DFT results

At the HSE06 level, MgScNi (Cmcm) (remark: doubtful: it includes the strain energy of another functional's geometry) shows a formation enthalpy of -0.27 eV per atom. According to vdW-DF-cx, Sn₂Ge₂SSe₃ (R3m, no. 160) (-1.5% uniaxial strain along [11-20]) (remark: doubtful: the gap is so narrow that the bands may be crossed or inverted) has a theoretical Eg^dir of 0.284 eV.